Within r2SCAN+rVV10, a surface Ge atom (bonded to H and 3 Ge; 0.7 Å below the adsorbate-free surface's top heavy atom) beside intact adsorbed SiH3(NiPr2) on pristine p(2×2)-reconstructed Ge(100) with buckled dimers (surface coverage 0.78 nm⁻²) is found to have a bond length Ge-H of 1.78 Å, a shortest bond length Ge-Ge of 2.46 Å and a longest bond length Ge-Ge of 2.56 Å.